First-principles data

Calculations on osmium(0001)/β-NaFeO2-type lithium gallate (100) with r²SCAN+rVV10 yield an interfacial distance of 2.05 angstrom.
Calculations on the dimolybdenum nitride (101) [I4<sub>1</sub>/amd]/zirconia(210) [Pca2<sub>1</sub>] interface with r²SCAN+rVV10 with HSE06 band edges (remark: this method failed a lab check: a barrier's change between two metals on one substrate) yield an n-SBH of 1.27 eV and a p-SBH of 4.23 eV.
Calculations on an yttrium zirconate/4H-SiC stack with r²SCAN with hybrid band edges (remark: a learned potential made the glass; this method failed a lab check: barrier for electrons) yield a ΔE<sub>c</sub> (Y<sub>2</sub>Zr<sub>2</sub>O<sub>7</sub> relative to 4H-SiC) of 0.149 eV.
Calculations on tin(100)/tantalum nitride (110) (rock salt type) with r²SCAN+rVV10 yield an interfacial distance of 2.12 angstrom.
With r²SCAN+rVV10 with HSE06 band edges, we obtain for rubidium telluride (111) [Fm-3m] with a copper cadmium germanium selenide (103) [I-42m] overlayer, fit 2 a hole barrier from Cu<sub>2</sub>CdGeSe<sub>4</sub> into Rb<sub>2</sub>Te of 0.136 eV and an electron barrier from Rb<sub>2</sub>Te into Cu<sub>2</sub>CdGeSe<sub>4</sub> of -1.56 eV.
With r²SCAN+rVV10 with HSE06 band edges, we obtain for the thorium monotelluride (100) [Pm-3m]/molybdenum diselenide (0001) [P6<sub>3</sub>/mmc] interface (remark: this method failed a lab check: a barrier's change between two metals on one substrate) an n-SBH of 0.677 eV and a p-SBH of 0.725 eV.
With r²SCAN+rVV10, we obtain for cobalt(0001)/wurtzite-type zinc oxide (10−10) (remark: this method failed a lab check: a work of adhesion's change between two substrates) an interfacial work of separation of 1.79 J m⁻², a work of adhesion (lesser of the work of separation and twice the metal surface energy) of 1.79 J m⁻² and a Young's contact angle of 107 degrees.
With r²SCAN with HSE06 band edges, we obtain for nickel monosilicide/Cd<sub>2</sub>SeTe(110) (remark: this method failed a lab check: a barrier's change between two contacts on one III–V crystal; this method failed a lab check: a barrier's change between two nitrides or other such compounds on Si or Ge) an n-SBH of -0.0446 eV and a p-SBH of 1.14 eV.
With r²SCAN+rVV10, we obtain for trinickel phosphide (110) [I-4] grown on cobalt monosilicide (110) [P2<sub>1</sub>3] an interfacial work of separation of 2.72 J m⁻², a shortest film–substrate distance of 2.20 angstrom and a contact potential difference Φ(Ni<sub>3</sub>P) − Φ(CoSi) of -0.214 eV.
With r²SCAN+rVV10, we obtain for Fm-3m CaSe(100) on Fd-3m Ge(100) an interfacial work of separation of 0.854 J m⁻², a shortest film–substrate distance of 2.68 angstrom and an interface dipole Δ of -1.58 eV.
With r²SCAN+rVV10 with HSE06 band edges, we obtain for silicon(100) [Fd-3m] with a silver phosphate (100) [P-43n] overlayer a hole barrier from Ag<sub>3</sub>PO<sub>4</sub> into Si of -1.25 eV and an electron barrier from Si into Ag<sub>3</sub>PO<sub>4</sub> of -0.596 eV.
Calculations on aluminum diboride (10-12) [P6/mmm] grown on silver gallium sulfide (101) [I-42d] with r²SCAN+rVV10 yield a shortest film–substrate distance of 2.32 angstrom and an interface dipole Δ of -0.505 eV.